A neutral Te antisite on the Bi site in a sheet of GeBi2Te4 (biaxial strain ε∥ = +1%, cell size 28 atoms) was studied in RPBE, where its work function equals 4.3 eV. Within PBE+D3(BJ), a sheet of BeSiCS (remark: doubtful) is found to have an ionisation energy of 4.6 eV. a 3C-silicon carbide(110) slab (6.2 Å thick hydrogen-passivated film) was studied in HSE06@PBE, where its computed band gap equals 3.4 eV. Measurements on bulk SiC (3C, F-43m) find a band gap of 2.3 eV (indirect). Within PBEsol, the (010) surface of ZrTi2N3 [Immm] (8.8 Å film) is found to have an electronic density of states near the Fermi level (within about 0.2 eV) of 0.467 states/eV per atom. A Na substitutional on Li in ilmenite lithium niobate (1 out of 8) was studied in MACE-MPA-0 (machine-learned potential), where its substitution energy E_sub equals 0.3 eV. Within PET-MAD-S 1.6 (machine-learned potential), a covellite copper(II) sulfide(0001) slab (13.5 Å slab) is found to have a surface energy γ of 0.7 J/m². Within LAK, the (010) surface of monoclinic HfO2 [P21/c] (7.7 Å film) (remark: doubtful: it includes the strain energy of another functional's geometry) is found to have a surface energy γ of 2.9 J/m². A Pb substitutional on In in Ba3In2O5F2 [I4/mmm] (1 out of 4) was studied in PBEsol (remark: doubtful), where its total spin magnetic moment of the cell equals 0.123 μ_B and its largest on-site spin moment equals 0.015 μ_B.